formula  symmetry  case  theory  remark  result
Cu  Fm-3m  free-standing 1.07 nm thick (100) film, number of atomic layers N = 6  RPBE on rescaled r2SCAN geometries  this method missed its lab check on elements' work functions  work function 4.30 eV
pseudomorphic Ta on Mg(0001)  -  3 monolayers  r2SCAN+rVV10  -  work function 4.44 eV; closest film–substrate contact to Mg, first film layer 3.05 Å; absolute value of the Hirshfeld-projected spin moment per atom, top layer 0.76 μ_B; first moment of the top layer's d-projected DOS relative to EF 1.19 eV
isolated Zn atom on unsupported graphene with a carbon divacancy  -  adsorption configuration, supercell of 70 atoms excluding the adatom  r2SCAN+rVV10  -  work function of the face carrying the atom 4.53 eV
pseudomorphic aluminum on TiN(111) with a complete oxygen monolayer in the next nitrogen sites  -  2-monolayer film  r2SCAN+rVV10  an idealized termination  work function 4.07 eV; closest film–substrate contact to O, first film layer 1.82 Å; Bader charge per atom in the first layer 0.48 e; absolute value of the Hirshfeld-projected spin moment per atom, top layer 0.00 μ_B
NiAl  Pm-3m  free-standing 0.46 nm diameter [100] nanowire, wire stoichiometry Al2Ni2, 4 atoms in the 1D unit cell  RPBE on rescaled r2SCAN geometries  this method missed its lab check on elements' work functions; the relaxation wasn't fully converged  work function 3.95 eV
RuAl  Pm-3m  free-standing 1.05 nm thick (110) film, 5 atomic layers, with 7.9 Cl atoms/nm² adsorbed in an ordered layer on the top face  PBEsol on rescaled r2SCAN geometries  this method missed its lab check on elements' work functions  average work function of the top and bottom surfaces 4.73 eV
CH2CHCH2 adsorbed on Ru(0001)  -  surface cell area 1.02 nm²  rev-vdW-DF2  -  Φ at 3.9 adsorbates per nm² 3.78 eV; average QTAIM (Bader) charge per adsorbate at 3.9 nm⁻² -0.42 e; Φ at 4.9 adsorbates per nm² 3.91 eV; average QTAIM (Bader) charge per adsorbate at 4.9 nm⁻² -0.38 e; Φ at 5.9 adsorbates per nm² 3.87 eV; average QTAIM (Bader) charge per adsorbate at 5.9 nm⁻² -0.36 e
Nb  Im-3m  free-standing 0.79 nm diameter [100] nanowire, 9 atoms in one repeat length  RPBE on rescaled r2SCAN geometries  this method missed its lab check on elements' work functions  work function 3.72 eV
Ir  Fm-3m  free-standing 0.67 nm thick (111) film, 3 atomic layers, with 7.8 F atoms/nm² adsorbed in an ordered layer on the top face  r²SCAN  this method missed its lab check on elements' work functions  average work function of the top and bottom surfaces 6.41 eV
NiSi(111) (Ni/Si termination) with a cyclopentadienyl adlayer  -  surface cell area 1.16 nm²  rev-vdW-DF2  the surface itself rearranges  Φ at 3.5 adsorbates per nm² 3.84 eV; average QTAIM (Bader) charge per adsorbate at 3.5 nm⁻² -1.50 e; Φ at 4.3 adsorbates per nm² 3.98 eV; average QTAIM (Bader) charge per adsorbate at 4.3 nm⁻² -1.10 e
N(CH3)2 overlayer on CoAl(110) with both Al and Co exposed  -  surface cell area 0.91 nm²  rev-vdW-DF2  -  Φ at 1.1 adsorbates per nm² 4.28 eV; average QTAIM (Bader) charge per adsorbate at 1.1 nm⁻² -0.67 e; Φ at 2.2 adsorbates per nm² 3.79 eV; average QTAIM (Bader) charge per adsorbate at 2.2 nm⁻² -0.69 e; Φ at 3.3 adsorbates per nm² 3.53 eV; average QTAIM (Bader) charge per adsorbate at 3.3 nm⁻² -0.70 e
Os  P6_3/mmc  free-standing 1.5 nm diameter [0001] nanowire, 54 atoms in one repeat length  r²SCAN  this method missed its lab check on elements' work functions; magnetic here, unlike the bulk, perhaps spuriously  work function 4.99 eV
an adlayer of CO on Si-terminated NbSi2(10-12)  -  1.53 nm² cell  rev-vdW-DF2  -  Φ at 5.9 adsorbates per nm² 5.38 eV; average QTAIM (Bader) charge per adsorbate at 5.9 nm⁻² -1.03 e; Φ at 6.5 adsorbates per nm² 5.31 eV; average QTAIM (Bader) charge per adsorbate at 6.5 nm⁻² -0.97 e; Φ at 7.8 adsorbates per nm² 5.27 eV; average QTAIM (Bader) charge per adsorbate at 7.8 nm⁻² -0.89 e
fully strained (unrelaxed in-plane) epitaxial Cu layer on Ru(0001)  -  3-monolayer film  r2SCAN+rVV10  -  work function 4.59 eV; closest film–substrate contact to Ru, first film layer 2.63 Å; Bader charge per atom in the first layer 0.03 e; absolute value of the Hirshfeld-projected spin moment per atom, top layer 0.00 μ_B; first moment of the top layer's d-projected DOS relative to EF -2.38 eV
an adlayer of atomic Si on Si-terminated Mo3Si(110)  -  1.35 nm² cell  rev-vdW-DF2  -  Φ at 8.9 adsorbates per nm² 4.97 eV; average QTAIM (Bader) charge per adsorbate at 8.9 nm⁻² -0.05 e; Φ at 11.8 adsorbates per nm² 4.67 eV; average QTAIM (Bader) charge per adsorbate at 11.8 nm⁻² -0.04 e; Φ at 14.8 adsorbates per nm² 4.70 eV; average QTAIM (Bader) charge per adsorbate at 14.8 nm⁻² -0.03 e
bare W(110)  -  full inhibitor layer of hexafluoroacetylacetone (enol) (bound by Hhfac → C5HO2F6* + ½ H2), 1.48 nm² cell, 2.0 molecules per nm²  r2SCAN+rVV10  -  work function 5.25 eV
CN adsorbed on Mo(321)  -  surface cell area 1.11 nm²  rev-vdW-DF2  the surface itself rearranges; a forced packing, past saturation  Φ at 11.7 adsorbates per nm² 7.00 eV; average QTAIM (Bader) charge per adsorbate at 11.7 nm⁻² -1.01 e; Φ at 12.6 adsorbates per nm² 7.67 eV; average QTAIM (Bader) charge per adsorbate at 12.6 nm⁻² -0.95 e
fully strained (unrelaxed in-plane) epitaxial V layer on Al(100)  -  3-monolayer film  r2SCAN+rVV10  -  work function 3.75 eV; closest film–substrate contact to Al, first film layer 2.69 Å; absolute value of the Hirshfeld-projected spin moment per atom, top layer 1.33 μ_B; first moment of the top layer's d-projected DOS relative to EF 0.78 eV
Cl-covered Ag(111) at a coverage of 6.9 Cl atoms/nm², starting from the clean surface  -  0.86 nm² surface cell  rev-vdW-DF2//r2SCAN+rVV10  r2SCAN+rVV10 missed its lab check on level shifts  work function 6.51 eV; work-function difference, modified minus unmodified surface 1.77 eV
TiSi  Pnma  free-standing 0.76 nm diameter [100] nanowire, wire stoichiometry Ti10Si10, 20 atoms in the 1D unit cell  r²SCAN  this method missed its lab check on elements' work functions; magnetic here, unlike the bulk, perhaps spuriously  work function 3.94 eV
coherent epitaxial Co layer on the clean WC(0001) surface with W as the outermost substrate layer  -  3-monolayer film  r2SCAN+rVV10  -  work function 4.16 eV; closest film–substrate contact to W, first film layer 2.63 Å; Bader charge per atom in the first layer -0.15 e; absolute value of the Hirshfeld-projected spin moment per atom, top layer 2.15 μ_B; first moment of the top layer's d-projected DOS relative to EF -1.94 eV
single Sn adatom on suspended graphene containing a triple vacancy  -  adsorption configuration, supercell of 69 atoms excluding the adatom  r2SCAN+rVV10  -  work function of the face carrying the atom 4.68 eV
adsorbate layer of SiH3 on TaSi2(10-12) with Si termination  -  surface cell area 1.53 nm²  rev-vdW-DF2  -  Φ at 0.7 adsorbates per nm² 4.85 eV; average QTAIM (Bader) charge per adsorbate at 0.7 nm⁻² -0.47 e; Φ at 2.6 adsorbates per nm² 4.43 eV; average QTAIM (Bader) charge per adsorbate at 2.6 nm⁻² -0.28 e; Φ at 3.9 adsorbates per nm² 4.22 eV; average QTAIM (Bader) charge per adsorbate at 3.9 nm⁻² -0.28 e
TiSi2  Fddd  free-standing 0.81 nm diameter [010] nanowire, bulk lattice parameters ordered a < b < c, periodic unit Ti10Si20 with 30 atoms  r²SCAN  this method missed its lab check on elements' work functions; partly reconstructed from the ideal cut; magnetic here, unlike the bulk, perhaps spuriously  work function 3.91 eV